Simulation summary

compound & case & method & remark & result \\
\hline
a-InGaO (In:Ga = 1:5) & Ga atom (bonded to 5 O; 3.70 Å from the defect) at an O vacancy holding one H (charge +1; as H on metal; the missing O was bonded to 3 Ga; nearest metals Ga at 1.9 Å, Ga at 2.1 Å, Ga at 2.4 Å, Ga at 3.4 Å and Ga at 3.6 Å) & DFT (r2SCAN) & such values missed their lab check; a learned potential made the glass; includes a lasting rearrangement of the glass & quadrupole coupling C_Q of ⁷¹Ga -12.5 MHz; field-gradient asymmetry η 0.79 \\
a-GaZnO (Ga:Zn = 5:1) & Ga atom (bonded to 5 O at 1.87 to 2.16 Å), defect-free, quenched sample 4 & HSE06 on r²SCAN geometries & such values missed their lab check; a learned potential made the glass & quadrupole coupling C_Q of ⁷¹Ga -17.6 MHz \\
amorphous 3:2:1 indium-gallium-zinc oxide & Ga atom (with a share of the trapped electrons; neighbours O at 1.90 and 1.90 Å; nearest metal Zn at 2.55 Å; 2.42 Å from the defect) at an O vacancy holding one H (charge -1; as H on metal; the missing O was bonded to 2 In and 1 Ga; nearest metals In at 1.9 Å, In at 2.1 Å, Ga at 2.4 Å, Ga at 3.3 Å and Ga at 3.4 Å) & HSE06 on r²SCAN geometries & such values missed their lab check; a learned potential made the glass; it may ionize in a larger cell; metals trap two of the electrons, and in HSE06 such forms are almost never as stable as charge +1 & quadrupole coupling C_Q of ⁷¹Ga 49.0 MHz; field-gradient asymmetry η 0.50 \\
amorphous 2:3:1 indium-gallium-zinc oxide & Ga atom (bonded to 4 O; 1.84 Å from the defect) at an O vacancy with one H 5.5 Å away (charge +1; as H on metal; the missing O was bonded to 1 In and 2 Ga; the metals nearest to the vacant site are Ga at 1.8 Å, Ga at 2.1 Å, In at 2.3 Å, Ga at 2.8 Å and Ga at 3.3 Å) & HSE06 on r²SCAN geometries & such values missed their lab check; a learned potential made the glass & quadrupole coupling C_Q of ⁷¹Ga 24.2 MHz \\
a-GaZnO (Ga:Zn = 2:1) & Ga atom (bonded to 4 O; 2.71 Å from the defect) at interstitial H (charge -1; as H on metal; nearest metals Ga at 1.6 Å, Ga at 2.7 Å, Zn at 3.0 Å, Zn at 3.0 Å and Ga at 3.1 Å) & HSE06 on r²SCAN geometries & such values missed their lab check; a learned potential made the glass; usually not the lowest form at this charge; the sign means little, as η is near 1 & quadrupole coupling C_Q of ⁷¹Ga 17.0 MHz \\
a-GaZnO (Ga:Zn = 1:1) & Ga atom (bonded to 4 O at 1.80 to 1.90 Å) (the higher in coupling of 2 such), defect-free, quenched sample 4 & DFT (r2SCAN) & such values missed their lab check; a learned potential made the glass; the sign means little, as η is near 1 & quadrupole coupling C_Q of ⁷¹Ga 13.4 MHz; field-gradient asymmetry η 0.98 \\
a-InGaO (In:Ga = 2:1) & Ga atom (bonded to 4 O at 1.84 to 1.89 Å), defect-free, quenched sample 3 & HSE06 on r²SCAN geometries & such values missed their lab check; a learned potential made the glass & quadrupole coupling C_Q of ⁷¹Ga -10.5 MHz \\
a-GaZnO (Ga:Zn = 1:5) & Ga atom (with a share of the trapped electrons; neighbours O at 1.86, 1.90 and 1.92 Å; nearest metal Ga at 2.55 Å; 1.46 Å from the defect) at an O vacancy (charge 0; the missing O was bonded to 2 Ga and 1 Zn; nearest metals Ga at 1.5 Å, Ga at 1.5 Å, Zn at 2.1 Å, Zn at 3.0 Å and Zn at 3.4 Å) & HSE06 on r²SCAN geometries & such values missed their lab check; a learned potential made the glass; the sign means little, as η is near 1 & quadrupole coupling C_Q of ⁷¹Ga -17.5 MHz; field-gradient asymmetry η 0.96 \\
amorphous In-Ga oxide (In:Ga = 1:1) & Ga atom (bonded to 4 O at 1.83 to 1.89 Å), defect-free, quenched sample 5 & HSE06 on r²SCAN geometries & such values missed their lab check; a learned potential made the glass; the sign means little, as η is near 1 & quadrupole coupling C_Q of ⁷¹Ga -12.4 MHz \\
a-InGaO (In:Ga = 1:2) & Ga atom (bonded to 4 O; 3.54 Å from the defect) at an O vacancy holding one H (charge +1; as H on metal; the missing O was bonded to 3 Ga; nearest metals Ga at 1.6 Å, Ga at 2.8 Å, Ga at 2.9 Å, In at 3.1 Å and Ga at 3.5 Å) & DFT (r2SCAN) & such values missed their lab check; a learned potential made the glass; the sign means little, as η is near 1 & quadrupole coupling C_Q of ⁷¹Ga -16.6 MHz; field-gradient asymmetry η 0.92 \\
amorphous 1:4:1 indium-gallium-zinc oxide & Ga atom (bonded to 4 O; 3.38 Å from the defect) at an O vacancy holding one H (charge -1; as H on metal; the missing O was bonded to 3 Ga; nearest metals Ga at 1.6 Å, Ga at 1.7 Å, Ga at 2.1 Å, Ga at 3.4 Å and Ga at 3.5 Å) & LAK on r²SCAN geometries & such values missed their lab check; a learned potential made the glass; metals trap two of the electrons, and in HSE06 such forms are almost never as stable as charge +1 & quadrupole coupling C_Q of ⁷¹Ga -16.2 MHz \\
Ga₂O₃ with an amorphous structure & Ga atom (bonded to 5 O; to 6 O without the defect; 2.38 Å from the defect) at interstitial H (charge +1; as a hydroxyl; nearest metals Ga at 2.3 Å, Ga at 2.4 Å, Ga at 2.4 Å, Ga at 2.5 Å and Ga at 2.9 Å) & LAK on r²SCAN geometries & such values missed their lab check; a learned potential made the glass & quadrupole coupling C_Q of ⁷¹Ga -11.7 MHz \\
amorphous 3:1:1 indium-gallium-zinc oxide & Ga atom (bonded to 5 O; 3.47 Å from the defect) at interstitial H (charge -1; as a hydroxyl; nearest metals Zn at 2.3 Å, In at 2.4 Å, In at 2.5 Å, In at 3.0 Å and In at 3.2 Å) & DFT (r2SCAN) & such values missed their lab check; a learned potential made the glass; it may ionize in a larger cell; metals trap two of the electrons, and in HSE06 such forms are almost never as stable as charge +1 & quadrupole coupling C_Q of ⁷¹Ga 21.0 MHz; field-gradient asymmetry η 0.41 \\
amorphous 2:1:2 indium-gallium-zinc oxide & Ga atom (bonded to 5 O; 3.64 Å from the defect) at interstitial H (charge -1; as H on metal; nearest metals Zn at 1.6 Å, In at 1.9 Å, Ga at 3.4 Å, Zn at 3.5 Å and Zn at 3.5 Å) & LAK on r²SCAN geometries & such values missed their lab check; a learned potential made the glass; usually not the lowest form at this charge & quadrupole coupling C_Q of ⁷¹Ga -23.7 MHz \\
amorphous 1:3:6 indium-gallium-zinc oxide & Ga atom (bonded to 4 O; 3.59 Å from the defect) at interstitial H (charge -1; as H on metal; nearest metals Zn at 1.7 Å, Zn at 1.7 Å, Ga at 2.9 Å, Zn at 3.1 Å and Ga at 3.4 Å) & DFT (r2SCAN) & such values missed their lab check; a learned potential made the glass; usually not the lowest form at this charge & quadrupole coupling C_Q of ⁷¹Ga 13.7 MHz; field-gradient asymmetry η 0.53 \\